DFT results

In8As8SeS31 (space group P1, No. 1) | HSEsol | net magnetic moment 0.00 μB per atom
Dy2O2(SO4) (space group C2/c) | r2SCAN+rVV10 (remark: 4f moments left out) | net magnetic moment 0.00 μB per atom
TaMoB3 (space group Cmcm, No. 63) | r2SCAN | net magnetic moment 0.00 μB per atom
α-gadolinium metaborate | r2SCAN (remark: the magnetic order is undecided) | net magnetic moment 0.70 μB per atom
BiSb3Se6 (space group P2_1/m, No. 11) | r2SCAN | net magnetic moment 0.00 μB per atom
CuC2H4SI (space group P-1, No. 2) | r2SCAN+rVV10 | net magnetic moment 0.00 μB per atom
Ba7CdSn12O32 (space group Cm, No. 8) | r2SCANh | net magnetic moment 0.00 μB per atom
RhPdSn (space group Pnma) | r2SCAN | net magnetic moment 0.00 μB per atom
W3MnB4 (space group Pmm2) | r2SCAN | net magnetic moment 0.34 μB per atom
Ag8InAl7O16 (space group P1) | r2SCANh | net magnetic moment 0.00 μB per atom
DyMnSi (space group Pnma, No. 62) | r2SCAN (remark: 4f moments left out) | net magnetic moment 0.00 μB per atom
Ag2ZnSiTe3S (space group Cm, No. 8) | r2SCAN | net magnetic moment 0.00 μB per atom